First-principles data

According to rev-vdW-DF2, MoWSnSe6 (P3m1) has a volume of 22.2 Å³/atom.

At the DFT (PBE) level, NbZrSr2O6 (P4/mmm) (on the lattice of Sr2ZrVO6) shows a mean distance to the nearest neighbour of 2.160 Å and a mean distance from the Nb site to its 6 nearest neighbours of 1.989 Å.

At the PET-MAD-S 1.6 (machine-learned potential) level, Bi2HfSrSb4 (P4/mmm) (+3% biaxial strain in the (001) plane) shows a volume of 28.9 Å³/atom.

At the MACE-MPA-0 (machine-learned potential) level, SnTaPb2O6 (P4/mmm) shows a shear modulus (Hill average) of 50.36 GPa, a Young's modulus (Hill average) of 125.1 GPa, an elastic constant C11 of 124.9 GPa, an elastic constant C12 of 47.08 GPa, an elastic constant C13 of 47.08 GPa and an elastic constant C33 of 213.2 GPa.